Calculated properties

Calculations on a vacancy of Ge in diamond-cubic Ge [Fd-3m] (in its lowest form at each charge) with HSE06 (remark: the spin is unsure; a charge isn't stable at this strain) yield a strain-induced change in formation energy of the defect in charge state -1 with the Fermi level at the valence band maximum, most favourable orientation, (001) biaxial strain of -2% of -365 meV.
Calculations on Ag(Si) in zinc-blende SiGe [No. 216] (ordered alloy, ground-state structure in each charge state) with HSE06 (remark: the spin is unsure; a charge isn't stable at this strain; not checked against measurements) yield a strain-induced change in formation energy of the defect in charge state +1 with the Fermi level at the valence band maximum, most favourable orientation, (001) biaxial strain of -2% of 98 meV and a strain-induced change in formation energy of the defect in charge state +1 with the Fermi level at the valence band maximum, most favourable orientation, (001) biaxial strain of +2% of -73 meV.
With HSE06, we obtain for As(Si)-Zn(Si) in Si (most stable configuration of each charge state) (remark: the spin is unsure; a charge isn't stable at this strain) a strain-induced change in formation energy of the defect in charge state +1 with the Fermi level at the valence band maximum, most favourable orientation, (001) biaxial strain of -2% of 127 meV, a strain-induced change in formation energy of the defect in charge state +1 with the Fermi level at the valence band maximum, most favourable orientation, (001) biaxial strain of +2% of 37 meV, a ΔE_form (-1% strain, uniaxial stress ∥ [110], q = +1, EF at VBM, most stable orientation) of 64 meV and a ΔE_form (+1% strain, uniaxial stress ∥ [110], q = +1, EF at VBM, most stable orientation) of -11 meV.
Calculations on P on Si's site next to a vacancy of C in 3C-SiC [F-43m] (in its lowest form at each charge) with HSE06 (remark: it may have changed its form; not checked against measurements) yield a strain-induced change in formation energy of the defect in charge state +1 with the Fermi level at the valence band maximum, most favourable orientation, (001) biaxial strain of -2% of -254 meV.
With HSE06, we obtain for a vacancy of C next to a vacancy of C in C [Fd-3m] (in its lowest form at each charge) (remark: the spin is unsure; it may have changed its form) a strain-induced change in formation energy of the defect in charge state -1 with the Fermi level at the valence band maximum, most favourable orientation, (001) biaxial strain of -2% of -464 meV.
Calculations on Cr on Al's site in L12 Al3Sc [Pm-3m] with PBEsol (remark: it may have changed its form; not checked against measurements) yield a formation energy relative to the unstrained crystal at -2% biaxial strain in the (001) plane, most stable orientation of -33 meV.